1. clean InP(110), etch step SF6(g) → 2 F (each on 1 In) + SF4 (near the surface, with no covalent bond to it) (SF6 breaking its S-F bond), cell area 1.47 nm²: r²SCAN+rVV10 (remark: not checked against measurements) adsorption energy of the reactant in the initial state, negative when bound -0.30 eV
2. 2×1-reconstructed Ge(001), otherwise H-terminated, reaction C2H5* → H* + C2H4(g) (β-hydride elimination; the group's β H atom goes to the Ge atom that bore the alkyl) at the two atoms of one dimer (Ge-C2H5 and Ge-H), surface supercell of 2.56 nm²: ωB97M-V//r²SCAN+rVV10 (remark: not checked against measurements; a lower path may exist; other bonds change too) forward activation energy 3.73 eV, activation energy of the reverse reaction starting from the adsorbed products 1.13 eV
3. substitutional Fe on the Pd site in a freestanding pentagonal PdSe2 monolayer: rev-vdW-DF2 (remark: not checked against measurements) formation energy when neutral (from bcc Fe and fcc Pd) 1.00 eV
4. monoclinic ZrO2 in P2_1/c, complex formed by a Si dopant on a Zr site and a Ge dopant on a Zr site, charge -2, C1 symmetry, local vibrational mode: the highest of 3: r2SCAN meta-GGA (remark: its lab check passed, but had no case like this; the structure may be metastable in r2SCAN) harmonic vibrational frequency 921 1/cm, harmonic frequency with the defect's ²⁸Si replaced by ³⁰Si 909 1/cm